First-principles data

compound  symmetry  case  functional  result
ordered AlSb0.5As0.5  P-4m2  -  SevenNet-l3i5 (machine-learned potential)  lowest ω_opt(Γ) (< 0 if imaginary) 82.96 cm⁻¹
MgFeO3 (magnesium iron oxide)  R-3  +1.5% biaxial strain in the (0001) plane  PBE  average DOS within approximately ±0.2 eV of the Fermi level 0.598 states/eV per atom; spin polarization near EF -100 %; maximum local spin moment 1.711 μB; ΔE vs. the undeformed cell 4.507 meV per atom; mean in-plane stress σ∥ (positive = tensile) 5.081 GPa